compound & space group & theory & remark & formation energy from the elements [eV atom⁻¹] \\
\hline
NaCdInCl6 & P312 & r2SCAN & - & -1.5 \\
potassium magnesium cobalt hydride (K$_{2}$MgCoH$_{6}$) & P$\bar{3}$m1 & LDA & doubtful: it includes the strain energy of another functional's geometry & -0.4 \\
BeSnPAs & I212121 & HSE06 & doubtful: it includes the strain energy of another functional's geometry & -0.3 \\
Ti-Nb compound TiNb$_{4}$ & I4/m & HSE06 & doubtful: it includes the strain energy of another functional's geometry & 0.0 \\
Lu2Si2O7 & Fd-3m & optPBE-vdW & doubtful: it includes the strain energy of another functional's geometry & -3.3 \\
calcium hafnium oxide (Ca$_{2}$HfO$_{4}$) & I4/mmm & rSCAN & - & -3.5 \\
Ca$_{2}$MgAsN & P4/mmm & r2SCAN & - & -1.2 \\
URh2Si2 & P4/nmm & HSE06 & doubtful: it includes the strain energy of another functional's geometry & -1.2 \\
InGaZnO4 & R3m & RPA@r²SCAN & - & -1.9 \\
lanthanum scandium oxide (La$_{4}$Sc$_{2}$O) & I4/mmm & r2SCAN & - & -0.6 \\
ordered Mg$_{0.5}$Zn$_{0.5}$SnAs$_{2}$ & Ama2 & PBEsol & - & -0.2 \\
La3Ru2Zn4 & C2/m & PBEsol & - & -0.2 \\